Simulation summary

a-InGaZnO (In:Ga:Zn = 2:1:1), O atom (bonded to 2 In and 2 Zn; 2.58 Å from the defect) at an O vacancy (charge +2; the missing O was bonded to 3 In and 1 Zn; nearest metals Zn at 2.1 Å, In at 2.2 Å, In at 2.8 Å, In at 2.9 Å and Ga at 3.1 Å) / LAK on r2SCAN geometries (remark: such values missed their lab check; a learned potential made the glass; includes a lasting rearrangement of the glass) / ¹⁷O quadrupolar coupling constant C_Q: -1.82 MHz
monoclinic HfO2 [P21/c], B on Hf's site, charge -1 / r2SCAN / mean Bader charge on 3 O atoms at 1.6 Å from the defect centre: -1.48 e / net Bader charge of one oxygen atom located 2.7 Å from the centre of the defect: -1.30 e / mean Bader charge on 3 O atoms at 2.8 Å from the defect centre: -1.28 e / net Bader charge of one hafnium atom located 3.0 Å from the centre of the defect: 2.61 e / net Bader charge of one oxygen atom located 3.2 Å from the centre of the defect: -1.36 e / mean Bader charge on 2 Hf atoms at 3.3 Å from the defect centre: 2.66 e
amorphous In-Ga-Zn oxide (In:Ga:Zn = 5:1:3), O atom (of a hydroxyl; neighbours Zn at 2.04 Å (which has 4 O), Zn at 2.11 Å (4 O), In at 2.30 Å (5 O); H at 0.991 Å; 0.99 Å from the defect) at an O vacancy holding two H (charge +2; as one H on metal and a hydroxyl; the missing O was bonded to 2 In and 1 Zn; nearest metals In at 2.0 Å, In at 2.1 Å, Zn at 2.3 Å, In at 3.2 Å and Zn at 3.3 Å) / r2SCAN (remark: not checked against measurements; a learned potential made the glass; without the cell's charged background, about 0.2 eV higher per unit of positive charge; with the core hole its sign may differ) / ΔE_B(O 1s, initial state) with respect to the pristine-film O average: 0.81 eV / O 1s BE shift (initial state only, same atom, defective minus pristine): 1.21 eV
aluminium nitride, nitrogen antisite on the aluminum site (N_Al), total spin moment of 1 μB in the +1 charge state and 0 μB in the 0 charge state / DD-r2SCAN (remark: other motions may carry the capture; the carrier changes its orbital on the way; such barriers missed their lab check, and real ones can be far lower) / Marcus barrier for electron capture in charge state +1: 1.30 eV
reaction PH₂(a) → PH(a) + H(a) on PtSi(011), Si termination, b < a < c axis convention / harmonic transition-state theory on r2SCAN+rVV10//rev-vdW-DF2 (remark: the same calculation in rev-vdW-DF2 missed its lab check on barriers; the barrier may be too low, as DFT didn't follow the whole path) / log10(k_f/s⁻¹) at 200 °C: 2.8 / log10(k_f/s⁻¹) at 300 °C: 4.5 / log10(k_f/s⁻¹) at 400 °C: 5.6 / log10(k_rev/s⁻¹) at 300 °C, per site at unit coverages: 2.5
hydroxylated wz-ZnO(0001) with a bridging OH density of 5.6 nm⁻², after 3.7 nm⁻² of the OH were replaced by Cl, reaction OH(surface) + HCl(g) → Cl(surface) + H2O(g), cell area 1.08 nm² / r2SCAN+rVV10 (remark: not checked against measurements; the polar slab has an unscreened field) / mean ΔE_rxn from zero up to this coverage: -1.06 eV / mean energy change of the reaction on going from 1.9 nm⁻² to this coverage: -0.97 eV
a-InGaZnO (In:Ga:Zn = 4:2:3), In atom (neighbours O at 2.14, 2.16, 2.17, 2.21, 2.24 and 2.33 Å; nearest metal Zn at 3.15 Å; 2.84 Å from the defect) at interstitial H (charge 0; as H on metal; nearest metals Zn at 1.8 Å, Ga at 2.6 Å, Zn at 2.8 Å, In at 2.8 Å and In at 3.1 Å) / r2SCAN (remark: a learned potential made the glass; the structure isn't a minimum in HSE06; this form is never the stable one in HSE06) / site-projected s spin magnetisation (PAW sphere): -0.002 electrons / p component of the local spin magnetization in the PAW sphere: -0.002 electrons / d spin density integrated over the atom's PAW sphere: 0.000 electrons
InGaZnO₄ (amorphous, quench rate = 3 K/ps), O atom (bonded to 3 In and 1 Zn; 3.46 Å from the defect) at an O vacancy (charge 0; the missing O was bonded to 1 In, 1 Ga and 2 Zn; nearest metals Ga at 1.6 Å, Zn at 1.9 Å, Zn at 2.5 Å, In at 2.5 Å and Ga at 3.5 Å) / r2SCAN (remark: not checked against measurements; a learned potential made the glass; with the core hole its sign may differ) / ΔE_B(O 1s, initial state) with respect to the pristine-film O average: -0.06 eV / O 1s BE shift (initial state only, same atom, defective minus pristine): 0.12 eV
gaseous CH3CH2CH2CH3, 10 Pa partial pressure, N₂ buffer gas at 100 Pa / unimolecular rate theory on PBE0-D3(BJ) (remark: the same calculation in ωB97M-V missed its lab check on main-group rates; faster routes may be missing) / log k upper limit (base 10, k in s⁻¹) for total one-step unimolecular decomposition at 100 °C: -28.6 / log k upper limit (base 10, k in s⁻¹) for total one-step unimolecular decomposition at 200 °C: -18.2 / log k upper limit (base 10, k in s⁻¹) for total one-step unimolecular decomposition at 300 °C: -11.4 / log k upper limit (base 10, k in s⁻¹) for total one-step unimolecular decomposition at 400 °C: -6.7 / temperature at which the maximum estimate of the total one-step unimolecular dissociation rate reaches 0.01 s⁻¹: 545 °C
gaseous GaH2(OEt), name: ethoxodihydridogallium / ωB97M-V without VV10//ωB97X-D3(BJ) (remark: not checked against measurements) / mean static electronic polarisability: 8.93 Å³
MoBr(ads) + H(ads) → Mo(ads) + HBr(ads) on Si-terminated tetragonal MoSi₂(112) / RPBE//rev-vdW-DF2 (remark: this method puts whole depositions too far uphill) / ΔE_r (each adsorbed species calculated separately): 2.48 eV
oxygen vacancy near the a-Al₂O₃/a-In₃GaZn₂O₈ interface, d = 2.1 Å from interface 2 into a-Al₂O₃, local coordination 2 × Al / HSE06 (remark: one site in one model) / integrated spin density in charge state +2: 0.00 μB / shortest Al···Al separation across the vacancy, charge state +2: 5.11 Å
molybdenum [Im3̄m, No. 229], nitrogen interstitial (Nᵢ), energetically preferred site, N with 6 neighboring Mo, referenced to N₂ gas / RPBE on rescaled r2SCAN geometries (remark: the same calculation in r2SCAN missed its lab check on heats of solution) / heat of solution without zero-point correction: 0.95 eV / ΔE_sol (with r2SCAN ZPE correction): 0.97 eV
CH₃C(C)CC(CH)CH₃(ads) → CH₃C(C)CCCH₃(ads) + CH(ads) on Ru(101̄1) / harmonic transition-state theory on r2SCAN+rVV10//rev-vdW-DF2 (remark: the same calculation in rev-vdW-DF2 missed its lab check on barriers) / log10(k_f/s⁻¹) at 200 °C: 6.7 / log10(k_f/s⁻¹) at 300 °C: 7.8 / log10(k_f/s⁻¹) at 400 °C: 8.6 / log10(k_rev/s⁻¹) at 300 °C, per site at unit coverages: -0.8
gas-phase reaction WCl2(NMe2)4 → WCl2(NMe2)3 + NMe2 / a collision-limit estimate on PBE0-D3(BJ) (remark: not checked against measurements) / upper bound on log10(k∞/s⁻¹) at 200 °C: 1.7 / upper bound on log10(k∞/s⁻¹) at 300 °C: 4.8 / upper bound on log10(k∞/s⁻¹) at 400 °C: 7.1
gas-phase reaction HfCpCl3 + SiH(OSiH3)3 → Hf(Si(OSiH3)3)Cl3 + CpH, second reactant: a molecular model of a hydride; surface modeled: silica / ωB97M-V//ωB97X-D3(BJ) (remark: not checked against measurements; the new group bends back onto the metal, which a surface may not allow) / Δ_rH(298 K): 241.7 kJ mol⁻¹ / Gibbs free energy of reaction at 100 °C and 1 bar: 240.9 kJ mol⁻¹ / Gibbs free energy of reaction at 200 °C and 1 bar: 241.5 kJ mol⁻¹ / Gibbs free energy of reaction at 300 °C and 1 bar: 242.2 kJ mol⁻¹ / Gibbs free energy of reaction at 400 °C and 1 bar: 243.1 kJ mol⁻¹
polar orthorhombic (Pca21) ZrO2, (111) film at 0% biaxial strain / r2SCAN+rVV10 / mean Bader net atomic charge on zirconium: 2.69 e / mean Bader net atomic charge on oxygen: -1.35 e
substitutional nitrogen impurity (N_O) in amorphous In-Ga-Zn-O of composition In:Ga:Zn = 10:1:1, avg. over sites / HISS (remark: a learned potential made the glass; not checked against measurements, and a related check on crystals missed) / (-/+) defect level below the bottom of the conduction band: 0.82 eV / (-/+) defect level above the top of the valence band: 2.14 eV
F⁻ formation from gaseous GeF₂Cl by electron-induced ion-pair dissociation, leaving GeFCl⁺ / r2SCAN-D4//ωB97X-D3(BJ) (remark: not checked against measurements) / thermodynamic threshold energy at 0 K: 10.52 eV
the aqueous equilibrium [Cu(H2O)4]⁺ + NO3⁻ ⇌ [Cu(NO3)(H2O)3] + H2O, ligand, in any protonation state: nitrate / ωB97M-V/SMD//B3LYP-D4 with 12 explicit outer waters (remark: this method missed its lab check; the method's mean absolute error on like measurements is 1.8 log units) / log10 of the stability constant at 25 °C: 0.1 / standard Gibbs free energy of reaction at 25 °C: -0.5 kJ mol⁻¹
aluminium arsenide [F4̄3m, No. 216], 1/2[110](001) slip, d = 1.42 Å between the atomic planes on either side of the cut / PBEsol on r2SCAN geometries (remark: not checked against measurements) / unstable stacking-fault energy, relaxed only along the normal: 1975 mJ/m²
polar orthorhombic (Pca21) ZrO₂ with La on 6.25% of the cation sites and compensating vacancies on 1.56% of the O sites, (001) film, -2% biaxial strain, one Zr₃₀La₂O₆₃ SQS / r2SCAN+rVV10 / mean Bader net atomic charge on lanthanum: 2.13 e / mean Bader net atomic charge on zirconium: 2.68 e / mean Bader net atomic charge on oxygen: -1.34 e
freestanding (100)-oriented monoclinic Hf₀.₅Zr₀.₅O₂ (P21/c) thin film with a thickness of 6 cation layers, interleaved Hf and Zr planes, top and bottom surfaces each with 1 H₂O adsorbed per 27 Å² cell / r2SCAN+rVV10 (remark: not checked against measurements) / surface stress along the 5.21 Å cell edge (tensile positive): 0.92 N/m / surface stress in the in-plane direction orthogonal to the 5.21 Å edge of the surface cell (positive values tensile): -0.10 N/m / magnitude of the shear component of the surface stress along the 5.21 Å axis: 0.03 N/m
appearance of I⁺ from gaseous CBrI₂ under electron impact (co-products: CBrI + 2 e⁻) / r2SCAN-D4//ωB97X-D3(BJ) (remark: not checked against measurements) / thermodynamic threshold energy at 0 K: 12.30 eV
threefold-coordinated Si with back bonds to one Ge, one O and one Si near the interface of HfO₂/SiO₂ on Si-strained Si₀.₅Ge₀.₅(001), 0.6 Å below interface 1 on the Si₀.₅Ge₀.₅ side, top SiO₂/Si₀.₅Ge₀.₅(001) interface / HISS (remark: one site in one model; shallow levels aren't counted) / charge state with minimum formation energy at the Si₀.₅Ge₀.₅ VBM: 1 e / stable charge state at the CBM of Si₀.₅Ge₀.₅: 0.00 e
SiH₃SiH on CsCl-type RuSi(110) terminated by both Ru and Si / RPBE//rev-vdW-DF2 (remark: the same calculation in rev-vdW-DF2 missed its lab check; a bond is so stretched that an adsorbate may be little more than its pieces) / ΔE_f [SiH₄(g)/H₂(g) reference]: -0.99 eV
C_Si near the 4H-SiC(11̄00)/SiO₂ interface, 1.1 Å into the 4H-SiC from interface 1, at a site bonded to 3 C + 1 O / HSE06 (remark: one site in one model; shallow levels aren't counted; includes a wider rearrangement of the stack; its rebonding leaves an atom further out short of a bond) / stable charge state q at E_F = E_V (4H-SiC): 2 e / most stable charge state when E_F lies at the CBM of 4H-SiC: 0.00 e
hexagonal lanthanum sesquioxide [P3̄m1, No. 164], manganese replacing lanthanum (Mn_La), net magnetization 3 μB (q = +1), 4 μB (q = 0), metastable geometry for q = 0 / HSE06 (remark: one charge is never the lowest (negative U); such barriers missed their lab check, and real ones can be far lower) / Marcus barrier for electron capture in charge state +1: 0.64 eV
non-crystalline Ga-Zn oxide of metal composition Ga:Zn = 1:5, O atom (neighbours Ga at 1.85 Å (which has 3 O), Ga at 1.93 Å (5 O), Zn at 2.10 Å (4 O), Zn at 2.20 Å (4 O); 2.34 Å from the defect) at an O vacancy holding one H (charge 0; as H on metal; the missing O was bonded to 1 Ga and 3 Zn; nearest metals Ga at 1.7 Å, Zn at 2.1 Å, Zn at 2.1 Å, Zn at 2.5 Å and Ga at 3.2 Å) / r2SCAN (remark: not checked against measurements; a learned potential made the glass; this form is never the stable one in HSE06) / oxygen-17 isotropic hyperfine coupling (HFC): -57.9 MHz / smallest-magnitude principal value of the ¹⁷O hyperfine tensor: -44.5 MHz / oxygen-17 principal hyperfine parameter A of intermediate magnitude: -44.8 MHz / ¹⁷O HFC tensor principal value of greatest magnitude: -84.4 MHz
one Re atom on free-standing pristine monolayer 1T-SnS2 / rev-vdW-DF2 on r2SCAN+rVV10 geometries (remark: the same calculation in r2SCAN+rVV10 missed its lab check; may not be converged; a second code binds it more weakly) / adsorption energy at the most stable site, relative to the isolated atom (positive = bound): 7.97 eV / energy at the penetration transition state, referenced to the free atom: -3.97 eV
B-diniobium pentoxide, sodium interstitial (Naᵢ) / DD-RSH-CAM (remark: a lower state may be missing; this method missed its lab check) / (0/+) defect level above the top of the valence band: 4.47 eV / (0/+) defect level below the bottom of the conduction band: 0.50 eV
an adlayer of NH2 on Rh(211), 1.07 nm² cell / r2SCAN+rVV10//rev-vdW-DF2 (remark: the surface itself rearranges; at best metastable in rev-vdW-DF2; the slab's lower magnetic state isn't used) / mean energy of formation per adsorbate from NH₃(g) and H₂(g) at 17.8 per nm²: 0.41 eV